Calculated properties

| Formula | Space group | Case | Theory | Result |
|---|---|---|---|---|
| palladium nickel boride (PdNi2B) | Cmcm | +1% biaxial strain in the (001) plane, other dimensions held | BLYP | calculated band gap 0.0 eV |
| CrFeSi2 | Fm-3m | - | PBEsol | formation energy -0.3 eV per atom |
| Sc2Au2Zn3 | C2/m | - | PET-OMAD-S (machine-learned potential) | lowest optical phonon at the zone centre (negative if imaginary) 63.01 cm⁻¹ |
| MgZn4SSe4 | R3m | - | r2SCAN | volume 23 Å³ per atom |
| cesium sodium phosphide (Cs2NaP) | P63/mmc | - | PBEsol | hole mass (harmonic mean over directions) 2.256 m_e; shear modulus (Hill average) 5.75 GPa; Young's modulus (Hill average) 14.09 GPa; elastic constant C11 29.15 GPa; elastic constant C12 10.30 GPa |
| Ba2PtNi3 | R-3m | +2% uniaxial strain along [0001], other dimensions held | PBEsol | density of states within about 0.2 eV of the Fermi level 0.533 states/eV per atom; energy relative to the unstrained cell 3.155 meV/atom; uniaxial stress, positive in tension 2.646 GPa |
| L12 TiCo3 | Pm-3m | +2.4% uniaxial strain along [111] | PBEsol+DMFT | largest lasting moment of a d shell in the paramagnet 0.353 μB; largest instantaneous moment of a d shell 1.616 μB; mass enhancement of the quasiparticles 1.660 |
| BeP2 | P21/c | -0.5% biaxial strain in the (010) plane | DSH | calculated band gap 1.8 eV |
| Cs2NaVClF5 | I4mm | spins alternating (101) planes | PBEsol | volume 19 Å³ per atom |
| TaNiCo4 | F-43m | - | PBEsol | formation energy -0.1 eV per atom |
| AgInSe2 (silver indium diselenide) | P42/m | -0.5% uniaxial strain along [100] | vdW-DF2 | mean electron effective mass 0.39 electron masses |
| wolframite-type scandium tantalate | - | - | GW (G0W0 from HSE06) | calculated band gap 6.5 eV |